Task: estimate the hybrid DFT (HSE06) result for the RhLaAsF (101) surface (P4/nmm) (10.9 Å slab).
Answer: work function 3.67 eV

Task: estimate the DFT (r2SCAN) result for GaAl2P3 (P21).
Answer: unit-cell parameter a 3.860 Å, unit cell dimension b 6.350 Å and c-axis length 10.21 Å

Q: What does HSE06@PBE give for a two-dimensional structure of ordered BiOCl₀.₅Br₀.₅ (P4mm) (1-layer)?
A: The theoretical direct band gap is 4.211 eV.

Task: estimate the DFT (r2SCAN) result for Ta₃Zr₂Ge₄ (P2₁/c).
Answer: cell volume per atom 17.4 Å³/atom